formula  space group  system  functional  formation energy [eV per atom]
ZrSnSe<sub>2</sub>S<sub>2</sub>  P2/m, No. 10  -  PBE+D3(BJ)  -0.91
ordered Hf<sub>0.5</sub>Zr<sub>0.5</sub>N  P-6m2, No. 187  -  DFT (LDA)  -2.15
Ni<sub>3</sub>Ge<sub>2</sub>  P-6m2, No. 187  -  DFT-PBEsol  -0.31
ZrSSe  P3m1, No. 156  two-dimensional (2D) nanosheet, layer count 1  rev-vdW-DF2  -1.46
Ta<sub>2</sub>W<sub>3</sub>Ge<sub>2</sub>Si<sub>8</sub>  Fmm2, No. 42  -  DFT-PBEsol  -0.39
In6P2As3Sb  Cm  -  DFT (r2SCAN)  -0.34
ZrRuSi  P-62m, No. 189  -  DFT-PBE  -0.94
defect stannite HgIn<sub>2</sub>Te<sub>4</sub>  -  -  SCAN  -0.34